formula & symmetry & case & functional & result \\
\hline
YInAl2N4 & Pmm2 & - & DFT (r2SCAN) & m_e* 0.20 m_e \\
TaMoRhCo & Pmmm & at 7.5 GPa & DFT (PBE) & density of states N(E) averaged over approximately E_F ± 0.2 eV 0.859 states/eV per atom; Fermi-surface average of v_F 4.842 10⁵ m/s \\